r²SCAN gives monoclinic Ni2ZrTi (space group C2/m) a cell length a of 9.701 angstrom, a b-axis lattice constant of 3.124 angstrom, a c lattice constant of 7.966 angstrom, a calculated density of 7.056 g/cm3, a mean nearest-neighbour distance of 2.533 angstrom and a ∠(a, c) of the conventional cell of 90.19 deg.